Computed values

- Al1 Zr3 (Pm-3m), site-exchange disorder, long-range order parameter 0.00, where 1 is ordered and 0 random: PBEsol (remark: a cell changed shape, which a film might not allow) typical Al–Al nearest-neighbor distance 2.98 angstrom, typical nearest-neighbor distance from Al to Zr 2.94 angstrom, typical Zr–Zr nearest-neighbor distance 2.99 angstrom